Crystal & System & Functional & Remark & Quadrupole coupling eQVzz/h of ²⁷Al [MHz] & Net spin on the atom (in its Voronoi cell) [electrons] \\
\hline
2H-aluminum nitride & Hf$_{\mathrm{Al}}$-Hf$_{\mathrm{Al}}$ complex, charge 0, spin 1, about Cs symmetry, nucleus: Al with 4 N at 1.84 to 1.90 Å, 3.19 Å from the atom with the most spin, mean of 2 alike & r²SCAN on HSE06 geometries & the ground state is unsure & 2.80 & 0.013 \\